First-principles data

According to PBEsol, La4Te3 [Cmmm, orthorhombic] has an electrical resistivity due to phonon scattering at 300 K along the least resistive direction, with spin-orbit interaction of 51.21 micro-ohm cm, a resistivity anisotropy ρ_max/ρ_min with SOC of 1.82, a phonon-limited resistivity at 77 K from the Ziman formula, including spin-orbit coupling of 14.08 micro-ohm cm, a phonon-limited TCR at 300 K with SOC of 0.343 % per K, a Drude relaxation time at 300 K with spin-orbit coupling of 14.4 fs and a plasma frequency (PBEsol+SOC) of 2.26 eV.